DFT results

Q: What does evGW@r2SCAN give for RbNa<sub>2</sub>AsF<sub>6</sub> [#225]?
A: The calculated smallest direct gap is 6.508 eV and the median energy of the optical transitions is 12.83 eV.

Q: What does evGW0@r2SCAN give for cubic Rb2InBiI6 [Fm-3m, cubic]?
A: The calculated smallest direct gap is 1.137 eV and the median energy of the optical transitions is 3.044 eV.

Task: estimate the r²SCAN result for ordered Ga<sub>0.75</sub>Al<sub>0.125</sub>In<sub>0.125</sub>As<sub>0.875</sub>Sb<sub>0.125</sub> [#8] (-1.5% strain along the [001] axis, no transverse cell relaxation).
Answer: calculated smallest direct gap 0.762 eV

Q: What does DSH+SOC give for C10H10F6ClN2P [C2/m]?
A: The calculated smallest direct gap is 7.597 eV.

Task: estimate the M06-SX result for magnesium mercury telluride (MgHg<sub>5</sub>Te<sub>6</sub>) [#156].
Answer: calculated smallest direct gap 0.411 eV

Task: estimate the vdW-DF-cx result for Mg3SnSe2Te2 [R3m].
Answer: calculated smallest direct gap 1.378 eV

Q: What does HSE give for lithium niobium vanadium sulfide (Li<sub>2</sub>NbVS<sub>4</sub>) [#187]?
A: The calculated smallest direct gap is 0.742 eV and the hole mass (harmonic mean over directions) is 0.777 m_e.

Q: What does HSE06+D3(BJ) give for C<sub>26</sub>H<sub>18</sub>Se<sub>2</sub> [#2]?
A: The calculated smallest direct gap is 2.687 eV.

Q: What does r2SCANh give for AlBiZnSeTe<sub>3</sub> [#1]?
A: The calculated smallest direct gap is 1.588 eV.

Q: What does GGA-PBEsol give for strontium copper oxide (SrCu<sub>2</sub>O<sub>2</sub>) [#141] (+2% biaxial (100) strain at constant perpendicular cell length)?
A: The calculated smallest direct gap is 1.720 eV.
Experiment gives unstrained SrCu2O2 (I41/amd) a band gap of 3.3 eV (298 K).

Task: estimate the evGW@r2SCAN result for Ag<sub>3</sub>GeF<sub>7</sub> [#160] (ε_[11-20] = +1.5%, uniaxial).
Answer: calculated smallest direct gap 4.345 eV

Q: What does B3PW91 give for hafnium platinum oxide (HfPtO<sub>4</sub>) [#109]?
A: The calculated smallest direct gap is 3.078 eV.

Task: estimate the HSE result for indium copper titanium chloride (InCuTiCl<sub>6</sub>) [#149] (+1.5% biaxial (0001) strain at constant perpendicular cell length).
Answer: calculated smallest direct gap 1.637 eV

Q: What does HSE give for NaLi2InF6 [R3]?
A: The calculated smallest direct gap is 7.701 eV.

Task: estimate the M08-SO result for lead cadmium selenide (Pb<sub>3</sub>CdSe<sub>4</sub>) [#38].
Answer: calculated smallest direct gap 2.874 eV and median energy of the optical transitions 5.216 eV

Task: estimate the r²SCAN result for SrHOCl [#156].
Answer: calculated smallest direct gap 5.520 eV

Task: estimate the HSE result for lead bismuth oxide (PbBi<sub>2</sub>O<sub>4</sub>) [#12].
Answer: calculated smallest direct gap 2.266 eV and hole mass (harmonic mean over directions) 0.709 m_e

Task: estimate the HSE result for Rb<sub>2</sub>Sn<sub>2</sub>PBi [#156] (remark: doubtful: the gap is so narrow that the bands may be crossed or inverted).
Answer: calculated smallest direct gap 0.052 eV

Task: estimate the HSE result for pyrite-type cobalt phosphosulfide.
Answer: calculated smallest direct gap 2.435 eV

Task: estimate the Hartree-Fock result for barium cadmium oxide (Ba<sub>3</sub>CdO<sub>4</sub>) [#38] (with the lattice vectors of Ba<sub>3</sub>PbO<sub>4</sub>).
Answer: calculated smallest direct gap 9.107 eV

Task: estimate the GGA-PBEsol result for AlGa<sub>5</sub>As<sub>2</sub>Sb<sub>4</sub> [#5].
Answer: calculated smallest direct gap 0.224 eV

Q: What does HSE give for lithium lutetium niobium oxide (LiLu<sub>2</sub>NbO<sub>6</sub>) [#14] (biaxially strained by +1.6% in the (010) plane)?
A: The calculated smallest direct gap is 5.309 eV, the energy relative to the unstrained cell is 2.973 meV/atom and the mean in-plane stress, positive in tension is 2.517 GPa.

Task: estimate the optB86b-vdW result for 36H-silicon carbide (biaxially strained by -0.5% in the (0001) plane).
Answer: calculated smallest direct gap 2.972 eV
As measured, unstrained SiC (3C, F-43m) has a smallest direct gap of 6.0 eV (298 K).

Q: What does DFT-LDA give for β-Ga2Se3 [Cc] (+5.4% shear strain between [100] and [010])?
A: The calculated smallest direct gap is 0.957 eV.
In experiments on unstrained Ga2Se3 (β, Cc), the band gap is 1.98 eV (300 K, electrical).